Calculated properties

Q: What does transition-state theory on r2SCAN+rVV10 give for the reaction Ru(EtCp)2 → C14H17Ru* + H* (by C-H scission; Ru(EtCp)2 = bis(ethylcyclopentadienyl)ruthenium) at a full inhibitor layer of 2,2,6,6-tetramethyl-3,5-heptanedione (enol) (bound by Hthd → C11H19O2* + ½ H2; 1.9 per nm²) on clean (0001) surface of ruthenium (lateral cell area 1.57 nm², under 10 Pa of gas) (remark: not checked against measurements; an unconfirmed saddle; assumes that the H is carried off; with estimated vibrations)?
A: The log10 of the net turnover frequency in s⁻¹ at 150 °C, neglecting competing reactions is -10.0, the log10 of the net turnover frequency in s⁻¹ at 250 °C, neglecting competing reactions is -8.4 and the log10 of the net turnover frequency in s⁻¹ at 350 °C, neglecting competing reactions is -7.3.

Q: What does transition-state theory on optB88-vdW//r2SCAN+rVV10 give for the reaction [C2H3O2]* + MoO2Cl2 → Cl* + [C2H3O2]MoO2Cl at a full inhibitor layer of acetic acid (bound by AcOH + OH* → C2H3O2* + H2O; 0.7 per nm²) on SiOCH, modeled as methylated amorphous SiO₂ with 2.8 Si-CH₃ and 1.4 OH per nm² (lateral cell area 1.45 nm², under 10 Pa of gas) (remark: not checked against measurements; an unconfirmed saddle; one patch of a glass that a learned potential made; the slab may have a lower form; with estimated vibrations)?
A: The log10 of the net turnover frequency in s⁻¹ at 250 °C, neglecting competing reactions is -7.4, the log10 of the net turnover frequency in s⁻¹ at 400 °C, neglecting competing reactions is -5.8 and the log10 of the net turnover frequency in s⁻¹ at 550 °C, neglecting competing reactions is -4.7.

Task: estimate the transition-state theory on rev-vdW-DF2//r2SCAN+rVV10 result for the reaction SiH2I2 → SiH2I* + I* at a full inhibitor layer of aniline (bound by aniline → C6H6N* + ½ H2; 2.0 per nm²), less one molecule per cell, on bare W(110) (1.48 nm² cell, gas at 10 Pa) (remark: not checked against measurements; an upper limit; other bonds change too; with estimated vibrations).
Answer: log10 of the net turnover frequency in s⁻¹ at 250 °C, neglecting competing reactions 4.1, log10 of the net turnover frequency in s⁻¹ at 400 °C, neglecting competing reactions 4.1 and log10 of the net turnover frequency in s⁻¹ at 550 °C, neglecting competing reactions 4.0

Q: What does transition-state theory on HSE06-D3(BJ)//r2SCAN+rVV10 give for the reaction Hf(NMe2)4 → Hf(NMe2)3* + NMe2* (opening one of the surface's Si-N bonds; Hf(NMe2)4 = tetrakis(dimethylamido)hafnium) on amorphous Si₃N₄ with F and NH surface densities of 4.3 and 4.3 nm⁻², respectively (lateral cell area 1.16 nm², under 10 Pa of gas) (remark: r2SCAN+rVV10 missed its lab check on sticking probabilities; crowded by its periodic images; its edge-sharing tetrahedra may be unusually reactive; one patch of a glass that a learned potential made; the product can fall back, so it assumes a further step that takes 1 s; the saddle may be that of another motion; the slab has a lower form)?
A: The log10 of the net turnover frequency in s⁻¹ at 150 °C, neglecting competing reactions is -0.3, the log10 of the net turnover frequency in s⁻¹ at 250 °C, neglecting competing reactions is -3.5, the log10 of the net turnover frequency in s⁻¹ at 350 °C, neglecting competing reactions is -5.7 and the log10 of the net turnover frequency in s⁻¹ at 450 °C, neglecting competing reactions is -7.2.

Task: estimate the transition-state theory on rev-vdW-DF2//r2SCAN+rVV10 result for the reaction O-H* + MoO2Cl2 → O-MoO2Cl* + HCl at a full inhibitor layer of pyrrole (bound by pyrrole + OH* → C4H4N* + H2O; 2.7 per nm²) on amorphous Al2O3 with 7.2 OH per nm² (1.11 nm² cell, gas at 10 Pa) (remark: not checked against measurements; one patch of a glass that a learned potential made; the slab has a lower form; with estimated vibrations).
Answer: log10 of the net turnover frequency in s⁻¹ at 250 °C, neglecting competing reactions -2.4, log10 of the net turnover frequency in s⁻¹ at 400 °C, neglecting competing reactions -2.0 and log10 of the net turnover frequency in s⁻¹ at 550 °C, neglecting competing reactions -1.7

Task: estimate the transition-state theory on rev-vdW-DF2//r2SCAN+rVV10 result for the reaction [C4H10O3P]H* + Hf(MeCp)2Me(OMe) → [C4H10O3P]Hf(MeCp)2(OMe)* + CH4 (Hf(MeCp)2Me(OMe) = methoxo(methyl)bis(methylcyclopentadienyl)hafnium) at a full inhibitor layer of butylphosphonic acid (bound by BuPO3H2 + OH* → PC4H10O3* + H2O; 3.3 per nm²) on amorphous HfO₂ with 6.7 OH/nm² (lateral cell area 1.19 nm², under 10 Pa of gas) (remark: not checked against measurements; one patch of a glass that a learned potential made; other bonds change too; with estimated vibrations).
Answer: log10 of the net turnover frequency in s⁻¹ at 150 °C, neglecting competing reactions -5.3, log10 of the net turnover frequency in s⁻¹ at 250 °C, neglecting competing reactions -4.8 and log10 of the net turnover frequency in s⁻¹ at 350 °C, neglecting competing reactions -4.5

Task: estimate the transition-state theory on r2SCAN+rVV10 result for the reaction AlMe3 → AlMe2* + Me* (AlMe3 = trimethylaluminium) on clean (0001) surface of cobalt (lateral cell area 0.84 nm², under 10 Pa of gas) (remark: this method missed its lab check on sticking probabilities; a lower, reacted state exists; no saddle was found; the adsorbed molecule has a nearly broken bond; the product can fall back, so it assumes a further step that takes 1 s).
Answer: log10 of the net turnover frequency in s⁻¹ at 150 °C, neglecting competing reactions 4.5, log10 of the net turnover frequency in s⁻¹ at 250 °C, neglecting competing reactions 4.3, log10 of the net turnover frequency in s⁻¹ at 350 °C, neglecting competing reactions 2.1 and log10 of the net turnover frequency in s⁻¹ at 450 °C, neglecting competing reactions 0.0

Q: What does transition-state theory on rev-vdW-DF2//r2SCAN+rVV10 give for the reaction RuO4 → RuO3* + O* at a full inhibitor layer of trichloro(propyl)silane (bound by Si(nPr)Cl3 → SiC3H7Cl2* + Cl*; 1.7 per nm²) on bare TiN(100) surface (lateral cell area 1.78 nm², under 10 Pa of gas) (remark: not checked against measurements; its electronic state is in doubt; the product can fall back, so it assumes a further step that takes 1 s; with estimated vibrations)?
A: The log10 of the net turnover frequency in s⁻¹ at 150 °C, neglecting competing reactions is -14.9, the log10 of the net turnover frequency in s⁻¹ at 250 °C, neglecting competing reactions is -11.9 and the log10 of the net turnover frequency in s⁻¹ at 350 °C, neglecting competing reactions is -9.8.

Q: What does transition-state theory on r2SCAN+rVV10 give for the reaction BuPO3H2 → C4H10O3P* + H* (by C-H scission; BuPO3H2 = butylphosphonic acid) on clean (111) surface of copper (lateral cell area 1.48 nm², under 10 Pa of gas) (remark: this method missed its lab check on sticking probabilities; assumes that the H is carried off; with estimated vibrations)?
A: The log10 of the net turnover frequency in s⁻¹ at 150 °C, neglecting competing reactions is -3.2, the log10 of the net turnover frequency in s⁻¹ at 250 °C, neglecting competing reactions is -2.0, the log10 of the net turnover frequency in s⁻¹ at 350 °C, neglecting competing reactions is -1.8 and the log10 of the net turnover frequency in s⁻¹ at 450 °C, neglecting competing reactions is -1.7.

Task: estimate the transition-state theory on r2SCAN+rVV10 result for the reaction Mo(NtBu)2(NMe2)2 → Mo(NtBu)2(NMe2)* + NMe2* (Mo(NtBu)2(NMe2)2 = bis(tert-butylimido)bis(dimethylamido)molybdenum) at a full inhibitor layer of aniline (bound by aniline → C6H6N* + ½ H2; 2.6 per nm²) on clean (110) surface of molybdenum (lateral cell area 1.54 nm², under 10 Pa of gas) (remark: not checked against measurements; from a constrained structure, not a true saddle; the final products' energy is unknown; with estimated vibrations).
Answer: log10 of the net turnover frequency in s⁻¹ at 150 °C, neglecting competing reactions -37.2, log10 of the net turnover frequency in s⁻¹ at 250 °C, neglecting competing reactions -31.5 and log10 of the net turnover frequency in s⁻¹ at 350 °C, neglecting competing reactions -27.6

Task: estimate the transition-state theory on r2SCAN+rVV10 result for the reaction O-H* + Hf(MeCp)2Me2 → O-Hf(MeCp)Me2* + MeCpH (Hf(MeCp)2Me2 = dimethylbis(methylcyclopentadienyl)hafnium) on amorphous TiO₂ with 4.1 OH/nm² (lateral cell area 1.46 nm², under 10 Pa of gas) (remark: this method missed its lab check on sticking probabilities; an upper limit; one patch of a glass that a learned potential made; with estimated vibrations).
Answer: log10 of the net turnover frequency in s⁻¹ at 150 °C, neglecting competing reactions -0.4, log10 of the net turnover frequency in s⁻¹ at 250 °C, neglecting competing reactions -0.8, log10 of the net turnover frequency in s⁻¹ at 350 °C, neglecting competing reactions -1.1 and log10 of the net turnover frequency in s⁻¹ at 450 °C, neglecting competing reactions -1.3